Simulation summary

SnSiO4 in Cmmm, +1% biaxial strain in the (001) plane
functional: CHGNet 0.3.0 (machine-learned potential)
wavenumber of the lowest-lying optical phonon at the Brillouin zone centre (negative if imaginary): 123.2 1/cm

K4HgP2 in R-3m
functional: GW (G0W0 from PBE)
calculated direct band gap: 1.959 eV

Ba2CoNiTe4 in #99
functional: GGA-PBE
crystallographic density Dx: 6.360 g/cm3
mean distance to the closest neighbouring atom: 2.804 angstrom
cell parameter a: 4.860 angstrom
c-axis length: 9.977 angstrom
average distance from the Te site to its first coordination shell: 2.604 angstrom

Ca6CN2Te in #123
functional: GGA-PBEsol
calculated electronic band gap: 0.28 eV

Sn2CGe in P-4m2, at 3 GPa
functional: DFT-LDA
total density of states (TDOS) at EF: 0.080 states/eV per atom

InGa2AlSb4 in #25, -0.5% uniaxial strain along [100]
functional: r²SCAN
E_strained − E_unstrained: 0.182 meV/atom
applied uniaxial stress (σ > 0 for tension): -0.394 GPa

ScTaH2 in #47
functional: PET-OMat-S (machine-learned potential)
wavenumber of the lowest-lying optical phonon at the Brillouin zone centre (negative if imaginary): 130.5 1/cm

LiBeAs in #129, -1% uniaxial strain along [100]
functional: WC
effective mass of electrons: 0.29 m₀

FePSe3 in #12, on the lattice of FePS3
functional: rev-vdW-DF2
remark: doubtful: the gap is so narrow that the bands may be crossed or inverted
calculated direct band gap: 0.167 eV
lab value: unstrained FePSe3 (rhombohedral, R-3): optical gap = 1.3 eV

LuHf2Zr in Pmm2
functional: PBEsol+U
density of states N(E) averaged over approximately EF ± 0.2 eV: 0.779 states/eV per atom
Fermi-surface average of vF: 2.864 10⁵ m/s

BaCaTi2O6 in P4/mmm
functional: GGA-PBE
volume per atom: 12.4 Å³ per atom

ordered Mg0.5Zn0.5O in #156, +1% biaxial strain in the (0001) plane
functional: PET-OMat-S (machine-learned potential)
volume per atom: 12.4 Å³ per atom

CaZnO2 in #166
functional: MACE-MPA-0 (machine-learned potential)
Debye temperature (elastic): 391.1 K

Cs2PtAuO6 in #225
functional: GGA-PBE
volume per atom: 15.4 Å³ per atom

YAl3O6 in #146
functional: HSE06@PBE
calculated electronic band gap: 6.94 eV

V2TaNbSe8 in #12
functional: revPBE
density of states N(E) averaged over approximately EF ± 0.4 eV: 0.758 states/eV per atom